We ran DFT (r2SCAN) on macedonite (PTO) (remark: doubtful: it includes the strain energy of another functional's geometry) and found that its energy relative to the Pm-3m phase is -20.34 meV/atom. When PZO (PbZrO3) (space group P4mm) is calculated with DFT (PBEsol) (remark: doubtful: it includes the strain energy of another functional's geometry), the energy relative to the Pm-3m phase is -39.94 meV/atom. We ran DFT (PBE) on yttrium orthoaluminate (YAlO3) (space group R-3c) and found that its energy relative to the Pm-3m phase is -104.5 meV/atom. When antimony (Sb) (space group P6_3/mmc) is calculated with PBE+SOC (remark: doubtful), the energy relative to the Pm-3m phase is 208.1 meV/atom.